Formula & System & Method & Remark & Result \\
\hline
gaseous pyrazine & - & PBE0-D3(BJ)//ωB97X-D3(BJ) & - & vertical ionisation energy (VIE) 9.50 eV; adiabatic IP 9.06 eV \\
gaseous BF3 & name: boron trifluoride & ωB97M-V//ωB97X-D3(BJ) & unsure, as CCSD(T) disagrees & vertical ionisation energy (VIE) 15.53 eV \\